Calculations on the reaction AlI* → Al* + I* on Al/Ni-terminated NiAl(110) precovered with 3.2 I per nm² (surface cell area 0.94 nm²) with harmonic transition-state theory on optB88-vdW//rev-vdW-DF2 (remark: the same calculation in rev-vdW-DF2 missed its lab check on clean surfaces' barriers; the barrier may be too high, as the path starts above the reactants' lowest state; any barrier to entering the layer is left out; an earlier saddle may be higher) yield a base-10 logarithm of the reaction probability per incident gas molecule at 300 °C, if not blocked by the layer of 0.0.

Calculations on the elementary step *CH3NCCH2 → *CH3NCCH + *H over Sc/Si-terminated ScSi(010) (lattice parameters ordered c < a < b) with rev-vdW-DF2 yield a d(C–H) at the transition state for the bond being cleaved of 1.86 angstrom, a transition-state imaginary-mode wavenumber with immobile slab atoms, sign dropped of 713 cm-1, a net Bader charge of the adsorbate at the transition state of -2.41 e and a ZPE correction to E_a,fwd of -0.17 eV.